Computed values

When the CuP2(001) surface [No. 14] (10.3 Å thin film) is calculated with GGA-PBE, the work function is 5.30 eV.
We ran GGA-PBEsol on the (110) surface of In [Im-3m] (21.5 Å film) and found that its work function is 3.90 eV. Experimentally, In (tetragonal, I4/mmm) has a work function of 4.12 eV.
When the TiVGe2(100) surface [No. 44] (8.0 Å thin film) is calculated with GGA-PBE, the work function is 3.92 eV.
We ran GGA-PBE on the FeSi-type OsSi(001) surface [No. 198] (11.9 Å thin film) and found that its work function is 4.89 eV.
When a 2D form of HfSTe [No. 156] (1L) is calculated with PBE+D3(BJ), the work function is 4.59 eV.
When the MnNiAs(110) surface [No. 216] (10.0 Å thin film) is calculated with r²SCAN, the work function is 4.55 eV.
We ran AM05 on the NbSiC2(11-20) surface [No. 160] (4.8 Å thin film) and found that its work function is 4.11 eV.
When the L10 MgIn(101) surface (13.1 Å thin film) is calculated with PBE+D3(BJ), the work function is 3.78 eV.
When Ga substituting for Sn in a sheet of SnSe2 (1 in 12) is calculated with GGA-PBEsol, the work function is 5.98 eV.
When the hexagonal CuS(0001) surface (22.0 Å thin film) is calculated with r²SCAN, the work function is 3.76 eV.
When the YAgIn(110) surface [No. 107] (4.9 Å thin film) is calculated with GGA-PBE, the work function is 3.59 eV.
We ran GGA-PBE on the (100) surface of Pb6S5Se [C2/m] (6.4 Å film) and found that its work function is 4.19 eV.
We ran WC on a 2D form of ordered Hf0.5Zr0.5SeTe (remark: doubtful) and found that its work function is 4.88 eV.
We ran PBE+rVV10L+U on the epsilon-TiO(10-10) surface (7.1 Å thin film) and found that its work function is 3.74 eV. Experimentally, TiO (phase not stated) has a work function of 4.7 eV (photoemission spectroscopy).
When a (001) slab of YN (approximately 15 Å thick, with Ti on the outermost Y sites) is calculated with DFT-LDA (remark: doubtful), the work function is 3.85 eV.
We ran r²SCAN on the NiFe(11-20) surface [No. 187] (6.2 Å thin film) and found that its work function is 4.14 eV.
We ran GGA-PBE on the TiPdGe(10-10) surface [No. 189] (9.6 Å thin film) and found that its work function is 4.42 eV.
When the (100) surface of TiNbO4 [Cmmm] (6.6 Å film) is calculated with GGA-PBEsol, the work function is 4.69 eV.
We ran DFT-LDA on the TiS(11-20) surface [No. 187] (9.6 Å thin film) and found that its work function is 3.87 eV.
When the (10-11) surface of PtAs2 [P-3m1] (7.8 Å film) is calculated with GGA-PBE, the work function is 4.68 eV.
When a (111) slab of Pt3Zn (with a thickness of about 9 Å) is calculated with GGA-PBE, the work function is 5.22 eV.
When the LaNiBN(001) surface [No. 129] (22.1 Å thin film) is calculated with r²SCAN, the work function is 2.08 eV.
When the MnCu(11-20) surface [No. 166] (5.1 Å thin film) is calculated with GGA-PBE (remark: not the ground state), the work function is 4.03 eV.
We ran DFT-LDA on a 2D form of TiGeS2Se2 (remark: doubtful) and found that its work function is 6.08 eV.